First-principles data

Q: What does PBE0 give for Cs2 F6 Ga1 Na1 in No. 225?
A: The V/N is 16.8 Å³/atom.

Task: estimate the HSE06 result for LiCuZnTe2 in P-4m2.
Answer: V/N 23.9 Å³/atom

Q: What does r2SCAN give for Cs1 Hf6 N9 Na2 in No. 12?
A: The V/N is 13.9 Å³/atom.

Task: estimate the r2SCAN+rVV10 result for Cs2 Se4 Zn1 Zr1 in No. 70.
Answer: V/N 35.2 Å³/atom

Q: What does r2SCAN+rVV10 give for La2 O2 S3 Sn1 in No. 62?
A: The V/N is 20.4 Å³/atom.

Q: What does r2SCAN give for L21 Pd2TiAl?
A: The V/N is 15.0 Å³/atom.

Task: estimate the r2SCANh result for Ge6 In14 Pd1 S28 in No. 2.
Answer: V/N 22.9 Å³/atom

Q: What does r2SCAN+rVV10 give for Ir1 Os1 S1 Sb1 Se1 Te1 in No. 7?
A: The V/N is 19.2 Å³/atom.